| formula | space group | case | functional | remark | result |
|---|---|---|---|---|---|
| Zr4NbN4 | I4/m | neutral Zr interstitial, 36-atom cell | TM | - | mean density of states in a window of roughly ±0.4 eV centred on EF 0.372 states/eV per atom |
| Si5C3 | P3m1 | - | rMS-RPBEl | - | mean density of states in a window of roughly ±0.4 eV centred on EF 0.192 states/eV per atom |
| Hf₃Ir₅B₂ | P4/mbm | - | v2-sregTM | - | mean density of states in a window of roughly ±0.4 eV centred on EF 0.309 states/eV per atom |
| ScHf3Te8 | C2/m | neutral N interstitial, 24-atom cell, from the pure elements | HSE06+D3(BJ) | doubtful: it includes the strain energy of another functional's geometry | defect formation energy 0.8 eV |
| MgZnSi₂O₆ | C2/c | - | r2SCAN+rVV10 | - | mh* (harmonic average over directions) 4.457 m0 |
| Fr₂AsOF₅ | I4mm | neutral F vacancy defect (Vac_{F}) (site 1 of 2), 36-atom supercell, elemental reference states | PBEsol | doubtful: the cell isn't fully relaxed | defect formation energy 3.9 eV |
| (10-10) In₂AlN₃ surface | P-3m1 | film 10.9 angstroms in thickness | r2SCAN | - | workfunction 5.1 eV |
| (0 0 1) SrPtIn surface | P2₁3 | film 14.0 angstroms in thickness | r2SCAN | - | workfunction 3.6 eV |
| (11-20) SrPdSb surface | P-6m2 | film 6.8 angstroms in thickness | r2SCAN | - | mean nearest-neighbour distance 2.833 Å; vertical distance between the film's topmost and bottommost nuclei 4.830 Å; minimum atomic pair distance r_min 2.565 Å |
| HfS | I4₁md | - | LDA | doubtful: it includes the strain energy of another functional's geometry | ΔEf -1.8 eV per atom |
| Mg₂Cd₄SSe₅ | P1 | - | HLE17 | - | electron band mass 0.21 m0 |
| InSn₅Ge₆Si₄ | P1 | closely spaced dopants | SOGGA | doubtful: it includes the strain energy of another functional's geometry | pair interaction energy (negative = attractive) 0.165 eV |